Q: What does PET-MAD, on structures that it relaxed and DFT didn't give for gadolinium nickelate(121) (space group Pnma) (remark: on (121), with the saddle 0.89 eV below the gas)?
A: The H2O dissociation barrier starting from the gas-phase molecule, with energies and relaxed structures from a machine-learned interatomic potential is 0.00 eV.

Q: What does PET-MAD, on structures that it relaxed and DFT didn't give for the (110) surface of Fe3PdAs8 (space group P2/m) (remark: on (110), O next to Fe, H to As)?
A: The H2O dissociation barrier starting from the gas-phase molecule, with energies and relaxed structures from a machine-learned interatomic potential is 0.77 eV, the dissociation barrier of adsorbed H2O (MLIP, on MLIP-relaxed structures) is 1.23 eV, the transition-state energy for H2O dissociation (MLIP energies and geometries) is 0.772 eV and the co-adsorption energy of neighbouring H2O fragments from a machine-learning interatomic potential at its own optimised geometries is 0.36 eV.

Task: estimate the PET-MAD, on structures that it relaxed and DFT didn't result for the (0001) surface of Ti3SnC2 MAX phase (space group P63/mmc) (remark: on the Ti side of (0001), with the saddle 0.86 eV below the gas).
Answer: H2O dissociation barrier starting from the gas-phase molecule, with energies and relaxed structures from a machine-learned interatomic potential 0.00 eV

Q: What does PET-MAD, on structures that it relaxed and DFT didn't give for the (112) surface of D022 TaAl3 (space group I4/mmm) (remark: on (112), with the saddle 0.14 eV below the gas)?
A: The H2O dissociation barrier starting from the gas-phase molecule, with energies and relaxed structures from a machine-learned interatomic potential is 0.00 eV.